formula; functional; shortest distance across [Å]; interface dipole [eV]
Bi2Te2Se(0001) covered by CuMnAs(100); r²SCAN+rVV10; 2.59; -0.560